Computed values

non-crystalline In-Zn oxide of metal composition In:Zn = 2:1, In atom (bonded to 4 O; 3.05 Å from the defect) at an O vacancy holding two H (charge +2; as one H on metal and a hydroxyl; the missing O was bonded to 4 In; nearest metals In at 1.9 Å, In at 2.0 Å, In at 2.4 Å, In at 2.6 Å and In at 3.3 Å) by r²SCAN (remark: such values missed their lab check, which had only other elements; a learned potential made the glass; includes a lasting rearrangement of the glass) -> C_Q(¹¹⁵In) -333 MHz, EFG asymmetry parameter η 0.43
zinc-blende ZnS(110), with one H2S for each top Zn, a third of them split into SH and H, band of the rock of SH2 bonded to Zn (mixed with the wag of SH2 bonded to Zn; 3 modes per cell) at the reacting site before the step S-H* + MoO2Cl2 → S-MoO2Cl* + HCl, 1.2 nm² cell by r2SCAN+rVV10 (remark: not checked against measurements) -> integrated IR absorption intensity per cell, polarised along the surface normal 6.2 km/mol
non-crystalline Ga-Zn oxide of metal composition Ga:Zn = 1:5, O atom (bonded to 4 Zn; 3.48 Å from the defect) at interstitial H (charge -1; as a hydroxyl; nearest metals Zn at 2.4 Å, Zn at 2.5 Å, Zn at 2.5 Å, Zn at 2.8 Å and Zn at 3.1 Å) by LAK on r2SCAN geometries (remark: such values missed their lab check; a learned potential made the glass; it may ionize in a larger cell; metals trap two of the electrons, and in HSE06 such forms are almost never as stable as charge +1) -> ¹⁷O C_Q -1.86 MHz
non-crystalline In–Ga–Zn oxide with [In]:[Ga]:[Zn] = 3:2:1, O atom (bonded to 3 In and 1 Zn; 3.35 Å from the defect) at an O vacancy (charge 0; the missing O was bonded to 1 In, 1 Ga and 2 Zn; nearest metals Ga at 1.7 Å, Zn at 2.0 Å, In at 2.4 Å, Zn at 2.5 Å and Ga at 3.2 Å) by r²SCAN (remark: not checked against measurements; a learned potential made the glass; with the core hole its sign may differ) -> O 1s binding energy shift in the initial-state approximation, relative to the O mean in the pristine film -0.19 eV, O 1s BE shift (initial state only, same atom, defective minus pristine) 0.09 eV
SiO2 (amorphous, surface OH: 4.1 nm⁻²), band of the Si-O stretch of OH bonded to Si (mixed with the bend of OH bonded to Si; motion of the slab's own bonds; the higher in wavenumber of 2 such; one mode per cell) at the reacting site before the step O-H* + SiMe3(OEt) → O-SiMe2(OEt)* + CH4, cell covering 1.5 square nanometres by rev-vdW-DF2 (remark: one small patch, and a learned potential made the glass) -> avg. bond length (stretching bonds) 1.607 Å
the reaction Rh(acac)(CO)2* → Rh(CO)2* + acac* on Rh(111) precovered with 11.4 Al per nm², 1.57 nm² cell, acac: acetylacetonate by harmonic transition-state theory on rev-vdW-DF2 (remark: this method missed its lab check on clean surfaces' barriers; the surface itself rearranges; a bond is so stretched that an adsorbate may be little more than its pieces; it may split as it lands; the layer has a lower arrangement that the search missed; the barrier may be far too high, as the path may not begin at the reactant's lowest pose; the layer rearranges into a higher form than its reference, and a lower one may exist; the search may have missed a lower arrangement of the layer; may be too fast, as any rise to the separated fragments isn't counted) -> log10 of the forward rate constant in s⁻¹ at 200 °C 7.7, log10 of the forward rate constant in s⁻¹ at 300 °C 8.5, log10 of the forward rate constant in s⁻¹ at 400 °C 9.1
interstitial Ca atom in hydrogenated amorphous silicon containing 10 at.% hydrogen, net charge +2, mean of the cells by HSE06 on r2SCAN geometries (remark: not checked against measurements; a learned potential made the glass; a saddle is unconfirmed; a lower path may be missing) -> migration energy barrier to a distance of 10 Å, referenced to the lowest site 2.25 eV
GeS2 in the amorphous state, reaction S-S + HCl → S-Cl + H-S of one molecule with one S-S bond, chosen typical bond 2.06 Å, attacked S 1×S + 1×Ge, leaving S 1×S + 1×Ge at 95° to the bond by r2SCAN+rVV10 (remark: not checked against measurements; a learned potential made the glass) -> relative energy ΔE of the reactant complex (free gas + empty glass = 0) -0.14 eV